| Formula | Case | Functional | Remark | As 3d core-level shift relative to the perfect crystal [eV] |
|---|---|---|---|---|
| CuAu-type As$_{2}$GaIn | S-H pair (S$_{\mathrm{As}}$–H$_{\mathrm{i}}$), In and Ga in alternate (001) planes (the real alloy is mostly random), charge 0, atom: As with 2 Ga at 2.45 to 2.46 Å and 2 In at 2.61 to 2.64 Å, 3.0 Å from the defect | HSE06 ΔSCF on r²SCAN geometries | such values missed their lab check; one k-point can split like atoms by about 0.3 eV | -0.14 |